DFT results

| compound | symmetry | functional | mixing energy relative to HgS and HgSe in the F-43m structure [meV/atom] |
|---|---|---|---|
| ordered HgSe0.25S0.75 | P-43m, no. 215 | DFT-PBE | 3.978 |